DFT results

PBEsol+U+V gives delafossite copper scandium oxide in R-3m (element: Cu) a d-orbital contribution to the valence band maximum from PBEsol+U+V of 75 %.